Simulation summary

formula & system & theory & remark & Ir-O bond length in the transition state (breaking bond) [Å] & imaginary frequency of the transition state (magnitude, rigid slab) [cm-1] & transition-state net Bader charge of the adsorbate [e] & zero-point vibrational energy correction to the forward reaction barrier [eV] \\
\hline
elementary step Ir(acac)(CO)2* → Ir(CO)2* + acac* over Ir(111) & acac: acetylacetonate & rev-vdW-DF2 & a much lower path may exist; DFT didn't follow the whole path & 2.51 & 40 & -0.37 & -0.06 \\